## Na2OsCl6 in R-3
r²SCAN+rVV10 shifted to the HSE06 gap results
refractive index perpendicular to the c axis at 589 nm: 2.00
n (E ∥ c, λ = 589 nm): 1.97

## CaEuBr₄ in P2/m, #10
r²SCAN+rVV10 shifted to the HSE06 gap results
RI at 589 nm (along a): 1.73
n (E ∥ c, λ = 589 nm): 1.79
refractive index for 589 nm light polarised parallel to the b-axis: 1.81